Simulation summary

| Compound | Symmetry | Case | Theory | Result |
|---|---|---|---|---|
| copper silicide (Cu4Si) | I4/m, No. 87 | (110) face, 11.9 Å film | LDA | E_vac − E_F 4.22 eV |
| V-Ga compound V5Ga3 | I-4m2, No. 119 | (100) face, 9.1 Å film | PBEsol | E_vac − E_F 4.54 eV |
| calcium iridium palladium germanide (Ca2Ir3PdGe4) | P-4m2, No. 115 | neutral B interstitial (B_i), 30-atom cell | HSE06 | near-Fermi-level density of states (DOS, window half-width ≈ 0.4 eV) 0.379 states/eV per atom |
| Ni-Al compound NiAl2 | C2/m, No. 12 | - | r2SCAN | near-Fermi-level density of states (DOS, window half-width ≈ 0.2 eV) 0.374 states/eV per atom |